Simulation summary

At the vdW-DF2 level, LiZnP (lithium zinc phosphide) [F-43m, #216] shows a formation enthalpy of -0.6 eV atom⁻¹.

According to B3LYP, C40 niobium disilicide [P6222, #180] has a formation enthalpy of -0.3 eV atom⁻¹. In experiments on it, the formation enthalpy is -138.1 kJ/mol, or -0.4771 eV/atom (hexagonal, 298 K).

According to HSE06+D3, trigonal trimagnesium dibismuthide has a formation enthalpy of -0.3 eV atom⁻¹. Experiment gives Mg3Bi2 (P-3m1) a formation enthalpy of -36.5 kcal/mol.

According to optB88-vdW, mullite-type Bi2Ga4O9 has a formation enthalpy of -1.8 eV atom⁻¹.